Calculated properties

Compound; Symmetry; Case; Theory; Result
CoPt3Al12 intermetallic; P4/mmm; -2.25% equibiaxial strain in (001); r²SCAN; volume per atom 14.0 Å3/atom
C12H12S4; P2_1/c; external pressure of 1 GPa; r2SCAN+D3(BJ); "longest C bond length in the first coordination shell 1.492 angstrom; volume strain εV -5.756 %"
Ir4ScTi2V2Y; C222; -3% equibiaxial strain in (001); r²SCAN; volume per atom 17.7 Å3/atom
Cs4CuAgAs2 (cesium copper silver arsenide); C2/m; -; PBEsol; volume per atom 34.2 Å3/atom
KIrF6; R-3m; -; PBEsol; volume per atom 15.2 Å3/atom
YSc3O6; R-3; -; r2SCAN0; calculated electronic band gap 7.08 eV
Mo3S4Se2; Cm; external pressure of 4 GPa; HSE06+D3; calculated electronic band gap 1.13 eV
CrFe5Al2 intermetallic; I4/mmm; -2.4% [001] uniaxial strain; LDA; volume per atom 10.6 Å3/atom